We ran LAK on Al6AsP5 (Cm) (+1% uniaxial strain along [001]) and found that its electron effective mass is 0.35 m_e.

We ran MACE-MPA-0 (machine-learned potential) on Cd₂SiTe₄ (I4̄2m, #121) and found that its formation enthalpy is -0.3 eV atom⁻¹.

When intermetallic MnPd₂In (Fm3̄m, #225) (ε_biax = +2% in the (001) plane) is calculated with r2SCAN meta-GGA, the volume is 16 Å³ per atom.

We ran DFT-LDA on rubidium magnesium hydride (Rb₂MgH₄) (I4/mmm, #139) and found that its formation enthalpy is -0.4 eV atom⁻¹.

We ran HISS on Zr8Ir5RhPd2 (Cm) and found that its calculated E_gap is 0.0 eV.

We ran r2SCAN meta-GGA on Ba₂Ag₂TiSe₄S (Cm, #8) (remark: doubtful: it includes the strain energy of another functional's geometry) and found that its formation enthalpy is -1.4 eV atom⁻¹.

We ran r2SCAN meta-GGA on Zr₃Si₄C₇ (R3m, #160) and found that its formation enthalpy is -0.2 eV atom⁻¹.

When intermetallic Cr₂MoAu₁₂ (I4/m, #87) is calculated with PET-OMat-S (machine-learned potential), the volume is 17 Å³ per atom.